Within ωB97M-V/SMD//B3LYP-D4, OH⁻-induced splitting of MoO2(OH)-OMoO2OH (MoO3 model cluster) at its Mo–O bond under aqueous conditions (hydrolysis reaction, 3 additional explicit waters, etchant concentration 1 mol/L) (remark: this method missed its lab check; includes the metal's uptake of water; the metal may hold too few waters; forms with a further bridge, which can be much lower, were left out) is found to have an electronic energy ΔE of the prereaction complex referenced to the free reactants of -184.3 kJ mol⁻¹, a transition-state electronic energy for Mo–O bond cleavage relative to separated reactants of -146.2 kJ mol⁻¹ and an electronic energy of the product complex relative to the isolated reactants of -155.3 kJ mol⁻¹.
The reaction [C6H4N3]* + Ru(EtCp)2 → EtCp* + [C6H4N3]Ru(EtCp)* (Ru(EtCp)2 = bis(ethylcyclopentadienyl)ruthenium) at a full inhibitor layer of benzotriazole (bound by benzotriazole → C6H4N3* + ½ H2; 4.7 per nm²) on clean Cu(111) (1.48 nm² supercell, gas pressure 10 Pa) was studied in transition-state theory on rev-vdW-DF2//r²SCAN+rVV10 (remark: not checked against measurements; a surface atom is drawn up, over an unknown barrier; from a constrained structure, not a true saddle; with estimated vibrations), where its log k (base 10, k in s⁻¹) for the surface reaction from the adsorbed state at 250 °C equals -46.5.
Within harmonic transition-state theory on RPBE//rev-vdW-DF2, the elementary step CH3CH* + O* → CH2CH* + OH* on W(110) is found to have a base-10 logarithm of the per-site forward rate constant in s⁻¹ at 200 °C and unit coverages of -1.3, a base-10 logarithm of the per-site forward rate constant in s⁻¹ at 300 °C and unit coverages of 1.2, a base-10 logarithm of the per-site forward rate constant in s⁻¹ at 400 °C and unit coverages of 2.9 and a common logarithm of the rate constant of the back reaction in s⁻¹ per site, at 300 °C and unit coverages of 5.9.
Within r²SCAN + Boltzmann transport, fcc Rh(111) with a thin Ru capping layer prepared by melt-quenching (film areal density 32×10¹⁴ cm⁻², averaged over 2 structural models, A = 100 Å²) (remark: this method missed its lab check; a learned potential made the layer; so thin a layer can crystallize, which makes the result depend on the cell) is found to have a drift-momentum loss fraction 1 − p on electron scattering (specular = 0) of 0.570 and a resistivity size-effect coefficient per surface, Δρ × t, thick-film limit of 2.96 μΩ cm nm.
Within CCSD(T)//PBE0-D3(BJ), the gas-phase reaction Ta(OMe)5 + H2S → Ta(OMe)4(SH) + MeOH (remark: not checked against measurements) is found to have a reaction enthalpy at 298 K of 22.0 kJ mol⁻¹.
Within B3LYP-D4/C-PCM with 12 explicit outer waters, aqueous [Mn(O2)(H2O)4]⁺ (octahedral, quintet, ligand bound by 2 O; ligand, in any protonation state: peroxide) (remark: spin-contaminated) is found to have an average Mn–O(ligand) bond length of 1.885 Å, an average Mn–O distance to the coordinated water molecules of 2.161 Å, a total number of HBs donated to the outer solvating waters of 7 and a number of hydrogen bonds accepted from outer-sphere water molecules of 3.
Within r²SCAN with a full core hole, an O atom (of a hydroxyl; neighbours Zn at 2.12 Å (which has 4 O), In at 2.25 Å (5 O), In at 2.40 Å (6 O); H at 0.970 Å; 0.97 Å from the defect) at interstitial H (charge +1; as a hydroxyl; nearest metals In at 2.8 Å, Zn at 2.9 Å, In at 3.0 Å, Zn at 3.0 Å and In at 3.1 Å) in InGaZnO4 (amorphous, low density, 5.24 g/cm³) (1 eV broadening, energies calibrated against the measured ZnO peak) (remark: such values missed their lab check; a learned potential made the glass; includes a lasting rearrangement of the glass) is found to have an onset energy of the oxygen K-edge NEXAFS spectrum at the 0.25 Mb level of 532.95 eV, an O K-edge XAS centroid (528–548 eV) of 539.11 eV, an O K-edge NEXAFS peak position (1st of 3) of 535.6 eV, an absorption peak position E_peak at the O K edge (peak 2 of 3) of 537.9 eV and a hν at O K-edge XAS peak 3 of 3 of 543.9 eV.
Within LAK on r²SCAN geometries, a Ga atom (bonded to 5 O; 4.00 Å from the defect) at interstitial H (charge -1; as a hydroxyl; nearest metals Ga at 2.5 Å, In at 2.7 Å, Ga at 2.8 Å, In at 3.1 Å and Ga at 3.3 Å) in amorphous In-Ga-O with In:Ga = 1:1 (remark: such values missed their lab check; a learned potential made the glass; it may ionize in a larger cell; metals trap two of the electrons, and in HSE06 such forms are almost never as stable as charge +1; includes a lasting rearrangement of the glass) is found to have a nuclear quadrupole coupling constant C_Q of ⁷¹Ga of -8.3 MHz.